DFT results

| Crystal | Space group | Theory | Formation energy [eV per atom] |
|---|---|---|---|
| trigonal Nb2WMoC4 | P3m1 | r2SCAN+SOC | -0.2 |